Computed values

According to r²SCAN, Mn2SeTe (space group Pmmn, #59) (in the Cd2SeTe lattice) has a reflectivity at 589 nm of 33.78 %, a real part of the complex refractive index at 589 nm of 3.763, an absorption index k at 589 nm of 0.212, a real part of the complex refractive index at 193 nm of 1.555 and an absorption index k at 193 nm of 1.714.